When the gas-phase dipolar dissociation e⁻ + CH3CF2 → CF2⁻ + CH3⁺ + e⁻ (parent molecule: 1,1-difluoroethyl radical) is calculated with ωB97M-V//ωB97X-D3(BJ) (remark: not checked against measurements), the reaction threshold energy from thermochemistry at 0 K is 12.07 eV.